First-principles data

| Formula | Symmetry | Case | Functional | Remark | Isotropic component of the germanium-73 hyperfine tensor [MHz] | ⁷³Ge dipolar hyperfine constant T (A∥ = a_iso + 2T) [MHz] |
|---|---|---|---|---|---|---|
| zinc-blende SiGe | F-43m | vacancy of Si, an ordered alloy, charge +1, spin 1/2, about C3v symmetry, nucleus: Ge with 3 Si at 2.41 Å, with the most spin | r²SCAN on HSE06 geometries | sensitive to the k-mesh; rough, as it's sensitive to the k-mesh; the isotropic part lacks core polarization | -170 | -19.2 |
| Ge | - | substitutional N, at the measured lattice, charge 0, spin 1/2, about C3v symmetry, nucleus: Ge with 4 Ge at 2.45 to 2.48 Å, 4.21 Å from the atom with the most spin, mean of 6 alike | DD-PBE0 on HSE06 geometries | probably depends on the cell's size; sensitive to the k-mesh; rough, as it's sensitive to the k-mesh; the isotropic part lacks core polarization | -14.1 | -0.54 |
| rutile GeO2 | - | pair made of a Ge-site vacancy and a F-on-O substitution, charge -2, spin 1/2, about Cs symmetry, nucleus: Ge with 6 O at 1.75 to 1.98 Å, 4.32 Å from the atom with the most spin | r²SCAN on HSE06 geometries | the isotropic part lacks core polarization | 1.71 | 0.01 |